Simulation summary

Task: estimate the PBEsol on r²SCAN geometries result for the recoil ejection of Hf from the surface of originally bare monoclinic HfO2(-111) on which O has been replaced by 2 Cl at 3.1 per nm² (Hf given momentum along the outward surface normal, 5 Hf-O and 1 Hf-Cl bonds to the rest of the surface, Δz = 2.63 Å below the highest atom, 1.31 nm² cell, 0 K) (remark: not checked against measurements).
Answer: unrelaxed removal energy of neutral Hf (all atoms fixed) 23.80 eV

Q: What does DFT-PBEsol give for the band of the Mo-C stretch of CH2 bonded to C and Mo (one mode per cell) at the reacting site after the step O-MoCl4* + AlEt3 → O-MoEtCl3* + AlEt2Cl (earlier: MoCl5 binds at O-H and loses Cl as HCl) on hydroxylated (101) face of α-cristobalite SiO2 with 4.9 OH nm⁻² present as single silanols (supercell cross-section 1.6 nm²) (remark: not checked against measurements; another conformer than in r2SCAN+rVV10; the product may have lower forms)?
A: The I_IR per cell (E ⊥ surface) is 5.5 km/mol.